DFT results

r2SCAN meta-GGA run on a-InGaZnO4 obtained at a quenching rate of 270 K ps⁻¹, O atom (bonded to 1 In and 2 Ga; 2.66 Å from the defect) at interstitial H (charge -1; as H on metal; nearest metals Zn at 1.6 Å, Zn at 2.0 Å, In at 2.7 Å, Ga at 2.8 Å and Zn at 3.1 Å) (remark: such values missed their lab check; a learned potential made the glass; usually not the lowest form at this charge; includes a lasting rearrangement of the glass) finished: quadrupole coupling C_Q of ¹⁷O = 5.56 MHz, field-gradient asymmetry η = 0.45